Simulation summary

PBEsol gives ordered Sn0.5Ge0.25Si0.25 [R3m, #160] a formation energy of 0.08 eV/atom.

SCAN gives CGe4Si4Sn [Cm, #8] a DOS within ~0.2 eV of EF of 0.070 states/eV per atom.

PBE predicts that CaCdS8Zn6 [P-42m, #111] has an orientationally averaged effective hole mass (harmonic average) of 0.508 m0.

PET-OMat-S (machine-learned potential) gives NaO6Si2Y [P4/mmm, #123] (at 4 GPa) a K0 of 239 GPa.

SCAN predicts that BaSrTiHfO6 [I-4] (+2% biaxial strain in the (110) plane, other dimensions held) has a theoretical Eg^dir of 2.867 eV.

r2SCAN+rVV10 predicts that PbBr2 [Pnma] (+2% uniaxial strain along [100]) has a strain energy of 0.801 meV atom⁻¹ and a σ_uniaxial (tensile > 0) of 0.428 GPa.

LAK predicts that rutile WO2 [P42/mnm] (remark: doubtful: it includes the strain energy of another functional's geometry) has a formation energy of -2.02 eV/atom. As measured, WO2 (P21/c) has a formation enthalpy of -570 kJ/mol (298 K).

PBE+D3(BJ) predicts that O6Sb2Sn [R3, #146] (+1.5% uniaxial strain along [11-20]) has a c-axis length of 14.74 Å, a D_calc of 5.623 g/cm³, a nearest-neighbor distance averaged over all atoms of 2.043 Å, a shortest bond length from Sn to its first coordination sphere of 2.056 Å, a maximum first-shell Sn–neighbour separation r_max of 2.226 Å and an average transverse strain of -0.650 %.

PET-OMat-S (machine-learned potential) predicts that Fe2Ni3PdPt2 [Pmm2, #25] has a formation energy of -0.15 eV/atom.

PBE predicts that VWO4 [Pc] has a D_calc of 8.088 g/cm³, a nearest-neighbor distance averaged over all atoms of 2.005 Å, a lattice constant a of 4.940 Å, a lattice parameter b of 4.929 Å, a c-axis length of 5.155 Å and a lattice angle β of the conventional cell of 102.2 °.

AM05 gives Ba2O6SnZr [P4/mmm, #123] a mean atomic volume of 14.4 A^3/atom.

revTPSS gives KNbO6SbSr [F-43m, #216] (remark: doubtful: it includes the strain energy of another functional's geometry) a formation energy of -2.24 eV/atom.

MACE-MPA-0 (machine-learned potential) predicts that alpha-HGaO2 [Pnma] (+1.5% uniaxial strain along [010], other dimensions held) has a strain energy of 1.586 meV atom⁻¹ and a σ_uniaxial (tensile > 0) of 3.916 GPa.

PBEsol gives Cr3TaCN3 [P3m1] a mean atomic volume of 8.7 A^3/atom.

HSE06 predicts that Al4GeO8 [C2/m] has a theoretical Eg^dir of 5.996 eV.

PBEsol predicts that BaSe2Ta [P-6m2, #187] has a lowest optical phonon frequency at Γ (imaginary shown as negative) of -45.50 cm-1.